Fm-3m CaF2(111) on R-3m Ca2AsI(0001) by r2SCAN+rVV10 with HSE06 band edges → valence offset (film less substrate) -4.58 eV, conduction offset (film less substrate) 2.80 eV
BaCu2O2(001) [I41/amd] grown on CoCr2O4(100) [Fd-3m] by r2SCAN+rVV10 with HSE06 band edges → valence offset (film less substrate) 0.530 eV, conduction offset (film less substrate) -0.739 eV
C2/c BiVO4(110) on P42/mnm MnF2(100) by r2SCAN+rVV10 with HSE06 band edges → valence offset (film less substrate) -0.0128 eV, conduction offset (film less substrate) -1.69 eV
Fddd Ag2SeO4(001) on Pn-3m Cu2O(111) by r2SCAN+rVV10 with HSE06 band edges → valence offset (film less substrate) -1.11 eV, conduction offset (film less substrate) -1.03 eV